Compound, System, Theory, Remark, "H₂O adsorption energy per pair of charges placed on the faces, relative to the clean slab (negative if exothermic) [eV]"
free-standing (101) slab of polar orthorhombic (Pca21) Hf₀.₅Zr₀.₅O₂ with 8 cation layers, "polar axis: c, ordering: alternate Hf and Zr planes, adsorbates per 37 Å²: 2 OH⁻ on positive face, 2 H⁺ on negative face", r²SCAN+rVV10, not checked against measurements; includes the effect of the field from its faces' net charge; the bare film is only metastable; it may have no barrier to the lower form; only metastable, -2.036